Computed values

SiO2 on Si0.5Ge0.5(001) strained to the silicon lattice, Si dangling bond (backed by two Si and one Ge, a centre of the Pb family) near the interface, 0.9 Å into the Si0.5Ge0.5 from interface 1, total charge 0, reaction: Si-H → bare Si + H on a nearby anion
functional: HSE06
remark: one path at one site in one model; this method missed its lab check
forward barrier: 2.05 eV
reverse barrier: 0.10 eV
reaction energy (final less initial state): 1.96 eV

C DB (C3≡C•, central C on a top-layer Si site) near the SiO2/4H-SiC interface (polar faces, model 4), 0.9 Å into the 4H-SiC from interface 1, the Si face, (0001), of 4H-SiC against SiO2, total charge 0, reaction: C-Cl + H2O → C-OH + HCl
functional: r2SCAN
remark: one path at one site in one model; an end point may not be fully relaxed; the path dips below its start; not checked against measurements
forward barrier: 2.23 eV
reaction energy (final less initial state): 0.14 eV